Calculated properties

SiH₂I₂ + bare TiN(111) (Ti-terminated) system, coverage 1.08 per nm², reacted: split into SiH (on Ti), H (on Ti) and 2 × I (on Ti), 1 Si-H and 2 I-Si bonds opened
functional: r²SCAN+rVV10
remark: the program warned about an electronic state; may include a change of the slab's magnetic state; the slab's magnetism is unchecked; the slab's magnetism is probably much exaggerated
net Bader charge on the adsorbate's original atoms: -3.21 e
work function change on adsorption: -0.37 eV
magnitude of the adsorbate's Hirshfeld spin moment: 0.13 μB